Formula	Space group	System	Functional	Remark	Computed direct band gap [eV]	observed
ordered Ge0.5Si2.5C	#25	-	HSE06 hybrid DFT	doubtful	0.437	-
AlPbO3	#162	-	GGA-PBEsol	-	0.195	-
Mg2Ga2Se3Te2	#164	in the Mg2Al2Se3Te2 lattice	HSE06+D3(BJ)	-	2.197	-
CdHg2SnTe4	#82	-	rev-vdW-DF2	-	1.088	-
Sr2SnO2SeS	#8	-1% biaxial strain parallel to (100)	HSE06 hybrid DFT	-	3.160	-
LuLi2GaS4	I-4	-	r²SCAN+D4	-	3.639	-
ordered In0.75Ga0.25P0.75As0.25	#38	+3% equibiaxial strain in (001), other strain components zero	GW (G0W0 from r²SCAN)	-	0.780	-
Ga4AlAs3N2	#5	-	PBEsol+D3(BJ)	-	0.684	-
B2PAs	Pmc21	+1.2% biaxial strain in the (001) plane	MN12-SX	-	1.633	-
normal spinel MgAl2O4	-	-2% biaxial strain parallel to (110)	rMGGAC	-	6.661	-
LiNbO3-type MgTiO3	R3c	-1% biaxial strain in the (10-10) plane	DD-r²SCANH	-	6.035	unstrained MgTiO3 (R-3): band gap 3.7 eV (298 K)
InAlS3	#161	-1.5% strain applied along the [0001] axis	optB88-vdW	-	1.697	-